DFT results

intermetallic CuZn4 (C2/m, No. 12), +3% uniaxial strain along [100], other dimensions held; GGA-PBE; mean nearest-neighbour distance: 2.638 Å; min. Cu–1NN distance: 2.626 Å; maximum distance from Cu to its first-shell neighbors: 2.739 Å
AlBSb2 (R3m, No. 160); r2SCAN+D3(BJ); electronic density of states near the Fermi level (within about 0.2 eV): 0.020 states/eV per atom